DFT results

| crystal | symmetry | system | functional | result |
|---|---|---|---|---|
| Zr2VRu3Si3 | Amm2 | +2.4% biaxial strain in the (001) plane | DFT-PBEsol | density of states N(E) averaged over approximately E_F ± 0.2 eV 0.698 states/eV per atom; spin polarisation near the Fermi level 23.17 %; largest atomic spin magnetic moment 0.935 μB |
| Pt4Au3 | R3m | +3% uniaxial strain along [0001] | DFT (LDA) | density of states N(E) averaged over approximately E_F ± 0.2 eV 0.873 states/eV per atom; longitudinal stress in uniaxial tension (+) or compression (−) 5.271 GPa |